Calculated properties

HCl on clean Cu(111), 1.14 intact molecules per nm²
functional: RPA@PBEsol//r2SCAN+rVV10
remark: not checked against measurements
ΔE$_{ads}$ (negative means binding): -0.05 eV

amorphous In-Ga-Zn oxide (In:Ga:Zn = 3:1:2), In atom (bonded to 5 O; 3.30 Å from the defect) at an O vacancy holding two H (charge 0; as two H on metals; the missing O was bonded to 4 In; nearest metals In at 1.9 Å, In at 2.2 Å, In at 2.4 Å, In at 2.4 Å and Ga at 3.4 Å)
functional: LAK on r2SCAN geometries
remark: such values missed their lab check, which had only other elements; a learned potential made the glass
QCC C_Q for In-115: -119 MHz